formula & space group & system & theory & remark & ΔH_f [eV per atom] & observed \\
\hline
Sr2GaNbO6 & I4/m, #87 & - & r2SCAN meta-GGA & - & -3.02 & - \\
Fe3Ir & Pmmn, #59 & - & HSE06 hybrid DFT & doubtful: it includes the strain energy of another functional's geometry & 0.33 & - \\
BaMgBi2 & P4/nmm, #129 & - & r2SCAN meta-GGA & doubtful: it includes the strain energy of another functional's geometry & -0.78 & - \\
V3W3Cr2 & Immm, #71 & - & r2SCAN meta-GGA & - & 0.00 & - \\
CaHOF & Pmn21, #31 & - & HSE06 hybrid DFT & - & -2.74 & - \\
V4GaC3 & P63/mmc, #194 & - & r2SCAN meta-GGA & - & -0.65 & - \\
ordered InP0.5Sb0.5 & Amm2, #38 & - & N12 & doubtful: it includes the strain energy of another functional's geometry & 0.14 & - \\
Ti3WNi2 & P4/mmm, #123 & - & r2SCAN+rVV10 & - & -0.23 & - \\
Ti5Sb3 & I4/mcm, #140 & - & PET-OMat-S (machine-learned potential) & - & -0.46 & - \\
Zn2Mo3O8 & P63mc & - & mBEEF & doubtful: it includes the strain energy of another functional's geometry & -1.92 & - \\
InAlS3 & C2/m & - & PBEsol+D3(BJ) & doubtful: it includes the strain energy of another functional's geometry & -0.81 & - \\
MgZrO3 & Pnma & - & DFT (PBEsol) & - & -3.10 & - \\
Sc3RuCoGa4 & P-6, #174 & - & optPBE-vdW & - & -0.60 & - \\
WRu5Si4 & P4/mmm, #123 & - & BEEF-vdW & - & -0.52 & - \\
Ba2VS4 & I4/mmm, #139 & - & r2SCAN meta-GGA & - & -1.85 & - \\
ordered Mg0.5Zn0.5Sn2O3 & Cm, #8 & two-dimensional crystal, thickness 1 layer & DFT-LDA & doubtful: it includes the strain energy of another functional's geometry & -1.63 & - \\
W3CrB4 & Imm2 & - & SevenNet-0 (machine-learned potential) & - & -0.49 & - \\
Y2PtTe & R-3m, #166 & - & HSE06 hybrid DFT & doubtful: it includes the strain energy of another functional's geometry & -1.45 & - \\
Os2O2Br3Cl & C2 & - & TM & doubtful: it includes the strain energy of another functional's geometry & -0.59 & - \\
Pd3Tl2Se2 & R-3m & - & DFT-LDA & doubtful: it includes the strain energy of another functional's geometry & -0.32 & - \\
cotunnite HfO2 & Pnma, #62 & - & r2SCAN meta-GGA & - & -3.69 & HfO2 (phase not stated): formation enthalpy -3.919 eV/atom (298 K) \\
Ga6PSb4As & C2, #5 & - & DFT (PBEsol) & - & -0.18 & - \\
Ba2Sr3Nb4O15 & P3m1, #156 & - & r2SCAN meta-GGA & - & -3.25 & - \\
CSnPb2 & Pmn21, #31 & - & DFT (PBEsol) & - & 0.83 & - \\